{"compound": "Ge (germanium)", "system": "Sb_Ge-Sn_Ge pair, at the measured lattice, charge +1, atom: Ge with 3 Ge at 2.44 to 2.45 Å and 1 Sb at 2.61 Å, 2.6 Å from the defect", "method": "DFT (r2SCAN)", "Bader charge of Ge (ground state) [e]": 0.00, "change in the Bader charge of Ge (from the perfect crystal) [e]": 0.00}
{"compound": "amorphous SiO2 with 4.1 OH per nm²", "system": "etch step (*O)3SiF + PF5(g) → (*O)2SiF2 + *OPF4 (PF5 breaking the Si-O back bond), at the Si that starts bonded to F at 1.58, O at 1.60, O at 1.61 and O at 1.63 Å, whose 1.60 Å bond breaks, 1.45 nm² cell", "method": "r2SCAN+rVV10", "remark": "not checked against measurements; one patch of a glass that a learned potential made; one site of one small amorphous model; the reference surface relaxed to a lower form; the surface is metastable, as it has a lower form", "adsorption energy before reaction (negative if bound) [eV]": -0.46, "reaction energy (from the separated reactants to the product) [eV]": 0.02, "reaction energy (from the separated reactants to the product, at the best site found) [eV]": -1.58}
{"compound": "AlSb(110) surface without adsorbates", "system": "reaction AsH3(g) → AsH2* + H* (dissociative adsorption; AsH2 goes to the Al atom and H to the Sb atom) at two bonded surface atoms (bare Al and bare Sb), in-plane supercell area 1.61 nm²", "method": "transition-state theory on ωB97M-V//r2SCAN+rVV10", "remark": "r2SCAN+rVV10 missed its lab check on barriers; a higher saddle may lie on the way", "log10 of the rate of crossing the barrier in s⁻¹ (from the gas at 1 Torr, per free site, 400 °C)": -1.3, "log10 of the rate of crossing the barrier in s⁻¹ (from the gas at 1 Torr, per free site, 550 °C)": -0.5, "log10 of the rate of crossing the barrier in s⁻¹ (from the gas at 1 Torr, per free site, 700 °C)": 0.1, "log10 of the rate constant of crossing the barrier in s⁻¹ (from the adsorbed state, 400 °C)": 3.2, "log10 of the rate constant of crossing the barrier in s⁻¹ (from the adsorbed state, 550 °C)": 4.9, "log10 of the rate constant of crossing the barrier in s⁻¹ (from the adsorbed state, 700 °C)": 6.1}
{"compound": "aqueous complex formation ([Hf(H₃SiO₄)(OH)(H₂O)₅]^2+ + H₄SiO₄ = [Hf(H₃SiO₄)₂(H₂O)₆]^2+)", "system": "ligand, in any protonation state: silicate", "method": "PBE0-D3(BJ)/SMD//B3LYP-D4 with 12 explicit outer waters", "remark": "not checked against measurements, and ωB97M-V/SMD's mean absolute error on binding constants is 2.5 log units", "log10 of the equilibrium constant at 25 °C": 0.4}
{"compound": "cleavage of the Si–Si bond in the Si cluster model SiF₃-Si(OH)₃ by HF in water", "system": "3 additional explicit H₂O, etchant at 1 mol L⁻¹, associative reaction path", "method": "LC-ωPBE-D3(BJ)/SMD//B3LYP-D4", "remark": "this method missed its lab check; the change with temperature is unreliable", "log10 of the Eyring rate per bond in s⁻¹ (80 °C, 1 mol/L of etchant)": -4.9}
{"compound": "a-In-Zn-O (cation ratio In:Zn = 1:5)", "system": "Zn atom (bonded to 4 O; to 5 O without the defect; 2.56 Å from the defect) at an O vacancy holding two H (charge 0; as two H on metals; the missing O was bonded to 4 Zn; nearest metals Zn at 1.7 Å, Zn at 2.0 Å, Zn at 2.1 Å, Zn at 2.6 Å and In at 3.1 Å)", "method": "HSE06 on r2SCAN geometries", "remark": "such values missed their lab check; a learned potential made the glass", "quadrupole coupling C_Q of ⁶⁷Zn [MHz]": -26.6}
{"compound": "the reaction HCOOH* → HCOO* + H* on Ru(0001) precovered with 2.5 acac per nm²", "system": "1.59 nm² cell, acac: acetylacetonate", "method": "r2SCAN+rVV10//rev-vdW-DF2", "remark": "the same calculation in rev-vdW-DF2 missed its lab check on clean surfaces' barriers; any barrier to entering the layer is left out", "energy of the transition state relative to the gas-phase reactant [eV]": -0.41}
{"compound": "amorphous InGaZnO_x (In/Ga/Zn molar ratio 1/2/1)", "system": "O atom (neighbours Ga at 1.91 Å (which has 5 O), Ga at 1.97 Å (5 O), Ga at 1.97 Å (6 O); 2.43 Å from the defect) at interstitial H (charge -1; as H on metal; nearest metals Zn at 1.6 Å, Ga at 1.8 Å, Ga at 2.6 Å, Ga at 3.2 Å and In at 3.2 Å)", "method": "HSE06 on r2SCAN geometries", "remark": "such values missed their lab check; a learned potential made the glass; usually not the lowest form at this charge; includes a lasting rearrangement of the glass", "quadrupole coupling C_Q of ¹⁷O [MHz]": 4.64, "field-gradient asymmetry η": 0.26}